Computed values

According to PET-MAD-S 1.6 (machine-learned potential), a free-standing 2D crystal of Al2In3GaSe6 has a mixing energy relative to isostructural In5GaSe6 and Al5GaSe6 sheets of -2.207 meV atom⁻¹.
According to DFT (PBEsol), a sheet of Al4InGaSe6 (remark: doubtful: it includes the strain energy of another functional's geometry) has a mixing energy relative to isostructural In5GaSe6 and Al5GaSe6 sheets of -6.481 meV atom⁻¹.